* gas-phase reaction Ir(Me-amd)(cod) → Ir(Me-amd) + cod, Me-amd: N,N'-dimethylacetamidinato, cod: 1,5-cyclooctadiene: a collision-limit estimate on r²SCAN-D4//PBE0-D3(BJ) (remark: not checked against measurements) upper limit of log10 k∞ (k∞ in s⁻¹) at 200 °C -33.3, upper limit of log10 k∞ (k∞ in s⁻¹) at 300 °C -23.8, upper limit of log10 k∞ (k∞ in s⁻¹) at 400 °C -17.2
* gas-phase reaction Ta(OtBu)5 → Ta(OtBu)4 + OtBu: a collision-limit estimate on ωB97M(2)//PBE0-D3(BJ) (remark: not checked against measurements) upper limit of log10 k∞ (k∞ in s⁻¹) at 200 °C -24.9, upper limit of log10 k∞ (k∞ in s⁻¹) at 300 °C -16.6, upper limit of log10 k∞ (k∞ in s⁻¹) at 400 °C -10.9
* the gas-phase reaction WCl4(NH2)2 → WCl3(NH2)2 + Cl: a collision-limit estimate on ωB97M(2)//PBE0-D3(BJ) (remark: not checked against measurements) upper limit of log10 k∞ (k∞ in s⁻¹) at 200 °C -5.7, upper limit of log10 k∞ (k∞ in s⁻¹) at 300 °C -1.6, upper limit of log10 k∞ (k∞ in s⁻¹) at 400 °C 1.2
* gas-phase reaction GaH2(SiH3) → GaH(SiH3) + H: a collision-limit estimate on CCSD(T)//PBE0-D3(BJ) (remark: not checked against measurements) upper limit of log10 k∞ (k∞ in s⁻¹) at 200 °C -20.1, upper limit of log10 k∞ (k∞ in s⁻¹) at 300 °C -13.7, upper limit of log10 k∞ (k∞ in s⁻¹) at 400 °C -9.3
* gas-phase reaction HfH2 → HfH + H: a collision-limit estimate on ωB97M-V//PBE0-D3(BJ) (remark: not checked against measurements; spin-contaminated; spin-orbit coupling is treated only roughly) upper limit of log10 k∞ (k∞ in s⁻¹) at 200 °C -16.7, upper limit of log10 k∞ (k∞ in s⁻¹) at 300 °C -11.0, upper limit of log10 k∞ (k∞ in s⁻¹) at 400 °C -7.0
* gas-phase reaction [AgI]2 → 2 AgI: a collision-limit estimate on PBE0-D3(BJ) (remark: not checked against measurements) upper limit of log10 k∞ (k∞ in s⁻¹) at 200 °C -4.0, upper limit of log10 k∞ (k∞ in s⁻¹) at 300 °C -0.3, upper limit of log10 k∞ (k∞ in s⁻¹) at 400 °C 2.3
* gas-phase reaction In(OSiMe3)3 → In(OSiMe3)2 + OSiMe3: a collision-limit estimate on ωB97M(2)//PBE0-D3(BJ) (remark: not checked against measurements) upper limit of log10 k∞ (k∞ in s⁻¹) at 200 °C -20.7, upper limit of log10 k∞ (k∞ in s⁻¹) at 300 °C -13.4, upper limit of log10 k∞ (k∞ in s⁻¹) at 400 °C -8.3
* gas-phase reaction BaCp2 → BaCp + Cp: a collision-limit estimate on ωB97M(2)//PBE0-D3(BJ) (remark: not checked against measurements) upper limit of log10 k∞ (k∞ in s⁻¹) at 200 °C -23.1, upper limit of log10 k∞ (k∞ in s⁻¹) at 300 °C -15.8, upper limit of log10 k∞ (k∞ in s⁻¹) at 400 °C -10.7
* gas-phase reaction SnMe3(CF3) → SnMe3 + CF3: a collision-limit estimate on CCSD(T)//PBE0-D3(BJ) (remark: not checked against measurements) upper limit of log10 k∞ (k∞ in s⁻¹) at 200 °C -13.8, upper limit of log10 k∞ (k∞ in s⁻¹) at 300 °C -8.1, upper limit of log10 k∞ (k∞ in s⁻¹) at 400 °C -4.0
* gas-phase reaction GaCl2Br → GaClBr + Cl: a collision-limit estimate on ωB97M(2)//PBE0-D3(BJ) (remark: not checked against measurements) upper limit of log10 k∞ (k∞ in s⁻¹) at 200 °C -27.0, upper limit of log10 k∞ (k∞ in s⁻¹) at 300 °C -19.3, upper limit of log10 k∞ (k∞ in s⁻¹) at 400 °C -13.9
* gas-phase reaction Ga(NEtMe) → Ga + NEtMe: a collision-limit estimate on ωB97M-V//PBE0-D3(BJ) (remark: not checked against measurements) upper limit of log10 k∞ (k∞ in s⁻¹) at 200 °C -16.1, upper limit of log10 k∞ (k∞ in s⁻¹) at 300 °C -10.4, upper limit of log10 k∞ (k∞ in s⁻¹) at 400 °C -6.4
* gas-phase reaction ZrMeCl3 → ZrMeCl2 + Cl: a collision-limit estimate on r²SCAN-D4//PBE0-D3(BJ) (remark: not checked against measurements) upper limit of log10 k∞ (k∞ in s⁻¹) at 200 °C -37.7, upper limit of log10 k∞ (k∞ in s⁻¹) at 300 °C -28.1, upper limit of log10 k∞ (k∞ in s⁻¹) at 400 °C -21.3